| compound | space group | case | method | remark | ΔHf [eV per atom] | experiment |
|---|---|---|---|---|---|---|
| PtSnSe | P2₁3 | - | RPBE | doubtful: it includes the strain energy of another functional's geometry | -0.48 | - |
| ordered Ta₀.₂₅Nb₀.₇₅O₂ | Pmmm | - | DFT-r2SCAN | - | -2.81 | - |
| Li₃Mn₂Zn₃ | P4mm | - | DFT-PBEsol | doubtful: it includes the strain energy of another functional's geometry | 0.19 | - |
| AgNiO₄ | Amm2 | - | DFT-PBEsol | - | -0.05 | - |
| MoReS₂Se₂ | R3m | - | PBE+D3(BJ) | - | -0.53 | - |
| Ti₃Pt₃GeSi₂ | P-62m | - | PET-OMat-S (machine-learned potential) | - | -0.87 | - |
| antiperovskite Mn₃PdN | Pm-3m | FM ordering | DFT-PBE | doubtful | -0.18 | - |
| TiSiCSn | Pmn21 | - | DFT-PBEsol | - | 0.09 | - |
| Ga₂AlAsSb₂ | P3m1 | - | DFT-r2SCAN | - | -0.32 | - |
| SnWO₅ | Pm | - | WC | doubtful: it includes the strain energy of another functional's geometry | -1.83 | - |
| WHfSe₂Te₂ | P-6m2 | - | rev-vdW-DF2 | - | -0.47 | - |
| MoVS2Te2 | P3m1 | - | DFT (LDA) | doubtful: it includes the strain energy of another functional's geometry | -0.66 | - |
| Na2SrCdSb2 | Pmc21 | - | DFT-PBE | doubtful: it includes the strain energy of another functional's geometry | -0.61 | - |
| Y₃ScHg₄ | Im-3m | - | PET-OMat-S (machine-learned potential) | - | -0.49 | - |
| RuTi₂ | Fm-3m | - | DFT-PBE | - | -0.10 | - |
| ordered ReSe₁.₂₅S₀.₇₅ | Cm | - | PET-OMat-S (machine-learned potential) | doubtful: it includes the strain energy of another functional's geometry | -0.22 | - |
| FeAlO3 | R32 | - | DFT-r2SCAN | not the ground state; doubtful: it includes the strain energy of another functional's geometry | -2.41 | - |
| Mg4ZrSnO8 | F-43m | - | DFT-r2SCAN | - | -2.91 | - |
| FeCoPtMn | Pmmm | - | BLYP | not the ground state; doubtful: it includes the strain energy of another functional's geometry | 0.04 | - |
| Lu₂Sn₂O₇ | C2/m | - | SevenNet-l3i5 (machine-learned potential) | - | -2.49 | - |
| Pt₃S₂Se₄ | C2/m | C2/m ordered phase, 50% dissimilar pairs | PET-OMAD-S (machine-learned potential) | doubtful: it includes the strain energy of another functional's geometry | -0.41 | - |
| Hf₂WMo₂C₅ | R-3m | - | PET-OMat-S (machine-learned potential) | - | -0.33 | - |
| Sr₅Cr₂V₃O₁₄ | P1 | - | PBE+U | - | -2.82 | - |
| Sr₂ZrHfO₆ | Amm2 | - | PW91 | doubtful: it includes the strain energy of another functional's geometry | -3.47 | - |
| RuNi₂Si₆ | I4/mmm | - | DFT-PBEsol | - | -0.44 | - |
| AlInGa₆Sb₆As₂ | Imm2 | - | DFT-r2SCAN | - | -0.24 | - |
| Zr3CN | R3c | - | PET-OMAD-S (machine-learned potential) | - | -1.20 | - |
| YB₅C | P4mm | - | DFT-PBE | - | -0.19 | - |
| 14H-SiC | - | - | DFT-r2SCAN | doubtful: it includes the strain energy of another functional's geometry | -0.36 | SiC (phase not stated): formation enthalpy = -65.3 kJ/mol (298 K, marked uncertain) |
| rocksalt CdS | Fm-3m | - | PET-OMAD-S (machine-learned potential) | - | -0.55 | CdS (α, wurtzite, P63mc): formation enthalpy = -34.5 kcal/mol (298 K) |
| Sr₂NBr | R-3m | - | PW91 | doubtful: it includes the strain energy of another functional's geometry | -1.40 | - |
| RhIr₃O₈ | Cmmm | - | MS2 | doubtful: it includes the strain energy of another functional's geometry | -0.78 | - |